Calculations on ordered Al0.5Ga0.5N in P3m1 (under uniaxial strain of -1% in the [1-100] direction) with LDA yield a hole effective mass mh* harmonically averaged over directions of 0.600 m_e, a strain energy of 1.058 meV atom⁻¹ and a uniaxial stress (+ tensile, − compressive) of -3.166 GPa.

Calculations on Y3GaN4 in P-43m with PBEsol yield a V/N of 16.2 Å^3/atom.

Calculations on Pb2ZrSnO6 in P4mm (under uniaxial strain of -3.6% in the [001] direction) with PBEsol yield an average lateral strain of 0.955 %.

With MACE-MPA-0 (machine-learned potential), we obtain for PtLiSi in F-43m (biaxial ε∥ = +2%, (001) plane) (remark: without LO-TO splitting) an ω_max(Γ) of 441 cm⁻¹.

In experiments on unstrained ZrN (NaCl type, Fm-3m), the band gap is 0 eV (a metal, no gap). With r2SCAN, we obtain for zirconium(III) nitride in P63/mmc (biaxial ε∥ = -1%, (0001) plane) a theoretical band gap Eg of 0.00 eV.

With r2SCAN, we obtain for MgLaCrO4 in P4/nmm a largest local magnetic moment (spin contribution) of 2.800 μB.

With optB86b-vdW, we obtain for a sheet of Hf2ZrS2Se4 an electron affinity of 5.14 eV.

Calculations on titanium orthosilicate in F-43m with PBEsol yield an E_f of -2.96 eV per atom.

With RPBE, we obtain for Ni2In-type Mn2Sn a spin polarization near the Fermi level of -2.67 % and a largest local magnetic moment (spin contribution) of 3.125 μB.

With rev-vdW-DF2, we obtain for TiSi2C2Sn in P3m1 a V/N of 14.4 Å^3/atom.

Calculations on TiSiN2O in Cc (under uniaxial strain of -0.5% in the [001] direction) with PBEsol (remark: without LO-TO splitting) yield an ω_max(Γ) of 947 cm⁻¹.

Calculations on ordered Si0.5Sn0.5 in P3m1 (biaxial ε∥ = +1%, (11-20) plane) with PBEsol yield a mean density of states in a window of roughly ±0.2 eV centred on EF of 0.182 states/eV per atom, a strain energy of 1.734 meV atom⁻¹ and a mean in-plane stress (negative in compression) of 1.083 GPa.

With PBEsol, we obtain for ZrAl3-type Pd3Tl in I4/mmm (under biaxial strain of +1.5% in the (110) plane, other dimensions fixed) an average nearest-neighbor distance of 2.833 Å, a smallest first-neighbour distance of palladium of 2.828 Å and a longest Pd bond length in the first coordination shell of 2.944 Å.

Calculations on NaBiF2I2 in P4mm with PBE yield a V/N of 27.2 Å^3/atom.

Calculations on TaWC2 in R-3m (+3.6% uniaxial strain along [0001]) with PET-OMat-S (machine-learned potential) yield a strain energy of 15.92 meV atom⁻¹ and a uniaxial stress (+ tensile, − compressive) of 12.68 GPa.

Calculations on Zn3SeTe2 in I-4m2 (under uniaxial strain of +1.2% in the [001] direction) with PBEsol yield a hole effective mass mh* harmonically averaged over directions of 0.182 m_e, a strain energy of 0.508 meV atom⁻¹ and a uniaxial stress (+ tensile, − compressive) of 0.532 GPa.